First-principles data

According to ωB97M-V//r²SCAN+rVV10, the etch step *TiCl2 + *O + HF(g) + H2O(g) → *TiCl2-F + *O-H + H2O(g), where F is shared with Ti (HF splitting its H-F bond over TiCl2 and O, with H2O as the proton's relay) on chlorinated rutile TiO2(110), with 2.6 terminal Cl and 2.6 bridging Cl per nm² (at a site where one Ti atom starts bonded to O at 1.83, O at 1.84, O at 1.96, O at 2.01, Cl at 2.47, Cl at 2.50 Å, 1.15 nm² cell) (remark: not checked against measurements; a barrierless path may exist; a higher saddle may lie on the way; includes the strain of a crowded layer; other bonds change too; sensitive to the slab's thickness; the barrier may be largely the molecule's release from another site; the saddle covers only a later part of the step) has an overall barrier (largest rise from any state to a later one, desorption included) of 1.64 eV.
According to ωB97M-V/SMD//B3LYP-D4, the aqueous cleavage of the Si-Si bond of SiF3-Si(SiH3)2GeH3 (a cluster model of SiGe) by F⁻ (3 further explicit waters, etchant at 1 mol/L, associative path) (remark: this method missed its lab check; no saddle was found, so a constrained structure stands in for it) has an electronic energy of the first transition state relative to the separated reactants (Si-F forms) of -38.5 kJ/mol.
According to DD-r²SCAN, the complex formed by a S substitutional and a C substitutional in diamond cubic Si (charge-state-specific ground-state geometry) has a lowest principal value of the elastic dipole (positive if it expands the crystal) (charge 0) of -19.0 eV, a middle principal value of the elastic dipole (positive if it expands the crystal) (charge 0) of -19.0 eV and a highest principal value of the elastic dipole (positive if it expands the crystal) (charge 0) of 3.5 eV.
According to r²SCAN+rVV10//rev-vdW-DF2, the reaction Ru(C6H6)(chd)* → Ru(C6H6)* + chd* on Al-terminated RuAl(100) precovered with 16.1 H per nm² (1.61 nm² cell, chd: 1,3-cyclohexadiene) (remark: the same calculation in rev-vdW-DF2 missed its lab check on clean surfaces' barriers; only an estimate, as no saddle converged) has an activation barrier from the adsorbed reactant of 3.53 eV and an energy of the transition state relative to the gas-phase reactant of 1.55 eV.
According to r²SCAN+rVV10, a single W adatom on 1 ML pseudomorphic Pd/Cu(100) (remark: not checked against measurements; a lower site may have been missed; the adatom is metastable, as it's lower once it enters or rearranges the surface; the adatom is partly embedded, or the surface buckles under it; probably depends on the cell's size; the added element's arrangement is assumed) has a hopping diffusion barrier in the easiest direction of 0.428 eV and a barrier for exchange with a surface atom of 0.464 eV.
According to r²SCAN ΔSCF on r²SCAN+rVV10 geometries, a Cl atom (in ClH2Si; bonded to Si) of reacted SiH2Cl2 (split into ClH2Si (on N) and Cl (on Si)) on clean β-Si3N4(10-10) surface (adsorbed at an areal density of 0.76/nm²) (remark: its lab check passed, but had no case like this; other products may be lower) has a core-level Cl 2p3/2 binding energy (from the vacuum level of the adsorbate-free surface, calibrated to one measured line) of 205.43 eV.
At the r²SCAN on HSE06 geometries level, the complex formed by substitutional S on the N site and substitutional Fe on the Ga site in wurtzite GaN (charge 0, spin 2, about Cs symmetry, nucleus: Fe with 3 N at 1.97 to 2.05 Å and 1 S at 2.29 Å, part of the defect and with the most spin) (remark: transition-metal guests' couplings missed their lab check; the orbital term is left out, and may be large) shows an isotropic ⁵⁷Fe hyperfine coupling a of -4.62 MHz and an axial ⁵⁷Fe hyperfine coupling b (A∥ = a + 2b) of 5.10 MHz.
At the r²SCAN on r²SCAN+rVV10 geometries level, an N atom (in C16H40N4Ta; bonded to 2 C and Ta; one of 2 alike) of reacted Ta(NtBu)(NEt2)3 (turned into C16H40N4Ta (with H from the slab, on O)) on hydroxylated m-HfO2(-111) with terminal and bridging OH coverages of 2.3 and 2.3 nm⁻² (adsorbed at an areal density of 0.57/nm²) (remark: other products may be lower) shows a Bader charge of N (ground state) of -1.25 e, a Bader charge of N (with the core hole, counting its charge) of -1.18 e, an adsorbate's gain of Bader electrons with the core hole (which overstates the charge transfer) of 0.12 and a range of the initial-state N 1s shifts over the like atoms (highest less lowest) of 0.19 eV.